With r2SCAN+rVV10 on r2SCAN geometries, we obtain for one impact of a neutral 25 eV He atom on bare W(100) slab (0 K slab, normal-incidence trajectory whose line lies 1.45 Å from one W at the top and 1.35 Å from another W 1.5 Å under the top, taken at the projectile's force maximum) (remark: not checked against measurements; one trajectory, not a mean) a potential energy change ΔE$_{pot}$ from the resting slab and far-off projectile of 19.30 eV.
With DD-r2SCAN, we obtain for the point defect $\mathrm{Os_{In}}$ in bixbyite In$_2$O$_3$ in Ia-3, no. 206 (In site in a shell of 6 O, mean radius 2.18 Å, charge states +3 and +2 with net moments of 2 μB and 3 μB respectively, the +3 state being metastable) (remark: such values missed their lab check) an emission FWHM at 0 K for electron capture in charge state +3 of 0.50 eV.
With r2SCAN+rVV10, we obtain for Cs single atom + V_S(top) + V_S(bottom), nearest pair, in free-standing 1T-ZrS$_2$ monolayer (activated state for permeation through the membrane) a distance of the atom from the monolayer mid-plane of 0.10 Å, a q$_{Bader}$(Cs) of 0.75 e, a Hirshfeld magnetic moment of Cs of 0.01 Bohr magnetons, a total magnetisation of 1 Bohr magnetons, a closest Cs–S distance of 3.08 Å and a closest Cs–Zr distance of 3.29 Å.
With r2SCAN + harmonic transition-state theory, we obtain for migration of the F interstitial in hexagonal Hf in P6$_3$/mmc, no. 194 (slowest diffusion direction, almost isotropic) (remark: not checked against measurements) a log₁₀ D (D in m²/s) at 100 °C of -26.4, a log₁₀ D (D in m²/s) at 400 °C of -17.5, a log₁₀ D (D in m²/s) at 800 °C of -13.4, an apparent activation energy of the diffusion coefficient at 400 °C of 1.47 eV and a log₁₀[D₀/(m² s⁻¹)] at 400 °C of -6.5.
With r²SCAN, we obtain for tetragonal P42/nmc ZrO$_2$ co-doped with Y on 6.25% of cation sites and H on 3.12% of anion sites (fully relaxed, single Zr$_{30}$Y$_2$O$_{62}$H$_2$ SQS) (remark: not checked against measurements) a tr(ε$_∞$)/3 of 5.04.
Calculations on the aqueous-phase cleavage of the SiH$_2$-Si backbond by HF on an edge of the H-capped Si10 cage model of Si(100) (3 additional explicit H₂O, etchant at 1 mol L⁻¹, associative reaction path) with r2SCAN-D4/SMD//B3LYP-D4 (remark: this method missed its lab check) yield a reactant-complex free energy at 25 °C, referenced to the free reactants of 27.2 kJ mol⁻¹, a free energy of intermediate 1 (adduct) at 25 °C with respect to the separated reactants of 73.5 kJ mol⁻¹, a ΔG(IM2) relative to isolated reactants (bond cleaved, new group on central atom, T = 25 °C) of 96.5 kJ mol⁻¹ and a Gibbs free energy change from the separated reactants to the product complex at 25 °C of -11.7 kJ mol⁻¹.
With r2SCAN ΔSCF on r2SCAN+rVV10 geometries, we obtain for a C atom (in C16H40N4Ta; bonded to N and 3 C) of reacted Ta(NtBu)(NEt2)3 (turned into C16H40N4Ta (with H from the slab, on O)) on hydroxylated m-HfO$_2$(-111) slab with 2.3 singly coordinated and 2.3 bridge-bonded OH groups per nm² of surface (coverage 0.57 × 10¹⁴ cm⁻²) (remark: not checked against measurements; other products may be lower) a core-level C 1s binding-energy shift (relative to C bonded to N and 3 C in gaseous Ta(NtBu)(NEt2)3) of -0.07 eV, an initial-state part of the C 1s shift (relative to C bonded to N and 3 C in gaseous Ta(NtBu)(NEt2)3) of 0.60 eV and a final-state (screening) part of the C 1s shift (relative to C bonded to N and 3 C in gaseous Ta(NtBu)(NEt2)3) of -0.67 eV.
Calculations on tetragonal O$_2$Sn in P4$_2$/mnm, no. 136 (rutile-type structure, uniaxial tension along [001], other stresses relaxed) with RPBE (remark: not checked against measurements; in r2SCAN an instability sets in before the peak) yield an engineering strain corresponding to the ideal tensile strength of 27.5 %.
Calculations on Pt(CH$_2$)(CH$_3$)(CO)$_2$ on Pt(111) with rev-vdW-DF2 (remark: a bond is so stretched that an adsorbate may be little more than its pieces; a ligand is bound by another atom than usual) yield a net charge of the adsorbed species by Bader analysis of -0.09 e, an adsorption-induced work function shift Δφ for a surface area of 1.29 nm² per adsorbate of -0.35 eV and an upper end of the adsorbate's harmonic vibrational spectrum of 3060 cm^-1.
With ωB97M-V//ωB97X-D3(BJ), we obtain for the gas-phase dissociation Hf(NMe2)3(OAc)⁺ → Hf(NMe2)3⁺ + OAc (remark: not checked against measurements) a reaction energy for dissociation at 0 K of 4.44 eV.
Calculations on Pt(CH3)2(CO)2 adsorbed on Si-terminated PtSi(011) (axes b < a < c) precovered with 3.8 CH3 per nm² (surface cell area 1.58 nm²) with optB88-vdW//rev-vdW-DF2 (remark: the same calculation in rev-vdW-DF2 missed its lab check on clean surfaces; it may split as it lands) yield a shift in adsorption energy vs. the clean surface (positive if weaker) of 0.04 eV.
With transition-state theory on HSE06-D3(BJ)//r2SCAN+rVV10, we obtain for the reaction O-H* + VCl4 → O-VCl3* + HCl (first ligand exchange) on low-cristobalite SiO$_2$(101) with 4.9 single silanol groups per square nanometre (1.63 nm² surface cell) (remark: r2SCAN+rVV10 missed its lab check on barriers) a common logarithm of the rate constant in s⁻¹ for the adsorbed reactant to cross the barrier at 300 °C of 7.8 and a common logarithm of the rate constant in s⁻¹ for the adsorbed reactant to cross the barrier at 400 °C of 8.5.
With G0W0@ωB97X-D3(BJ)//ωB97X-D3(BJ), we obtain for gaseous MoCl5(OH) (name: pentachloro(hydroxo)molybdenum) (remark: not checked against measurements) an electron binding energy of occupied level 7, numbered downward from the highest with degenerate levels taken together of 13.4 eV, an electron binding energy of occupied level 8, numbered downward from the highest with degenerate levels taken together of 13.9 eV, an electron binding energy of occupied level 9, numbered downward from the highest with degenerate levels taken together of 14.2 eV, an electron binding energy of occupied level 10, numbered downward from the highest with degenerate levels taken together of 14.7 eV, an electron binding energy of occupied level 11, numbered downward from the highest with degenerate levels taken together of 15.0 eV and an electron binding energy of occupied level 12, numbered downward from the highest with degenerate levels taken together of 15.1 eV.
With RPBE on rescaled r2SCAN geometries, we obtain for cleavage through a sheet of Ru on Cu sites in the (111) plane of cubic Cu in Fm-3m, no. 225 (6.03 Ru atoms/nm² (1 per 3 primitive surface cells), charge-neutral supercell, cleaved between atomic layers 2.06 Å apart) (remark: the same calculation in r2SCAN missed its lab check; may be of another magnetic state) a change in relaxed work of separation per Ru atom (bulk-to-surface segregation energy, negative if embrittling) of 0.25 eV and a relaxed (W$_{sep}$ − W$_{sep}$,pure)/W$_{sep}$,pure of 10.3 %.
With r²SCAN, we obtain for interstitial Rh in amorphous In$_2$O$_3$ (q = +3 e, averaged over the simulation cells) (remark: a learned potential made the glass; charge or spin leaves the guest in some cells) a Q$_{Bader}$(Rh) at the saddle point of the migration path of 1.29 e, a net spin moment at the migration saddle point of 1 Bohr magnetons, a minimum Rh–neighbour separation at the saddle point of the migration path of 1.96 Å and an E$_{strain}$ of the glass (transition state of migration) of 6.75 eV.
Calculations on oxygen interstitial defect in a-Ga-Zn-O, Ga/Zn = 2/1 (mean over 4 sites with 2 Ga + 1 Zn around the defect's anion) with HSE (remark: a learned potential made the glass; not checked against measurements; a lower hop is often missed) yield a lowest single-hop barrier (charge -2, the spare oxide ion moves on) of 1.12 eV.